Calculated properties

a shorted capacitor of monoclinic (P21/c) Hf₀.₅Zr₀.₅O₂ (001) between O-ended RuO₂(100) electrodes (8 cation planes thick, ordered alloy, clamped to the polar phase's lattice, twofold axis a along the polar phase's long axis, rutile RuO2 strained to fit the film, abrupt single-domain model) was studied in LDA on r²SCAN+rVV10 geometries (remark: not checked against measurements; an energy is sensitive to spin; the reference film became distorted at an interface), where its energy relative to the same capacitor with a polar film equals 14 meV per formula unit and its part of the energy relative to the polar capacitor that comes from the two interfaces and the field equals 0.53 J/m².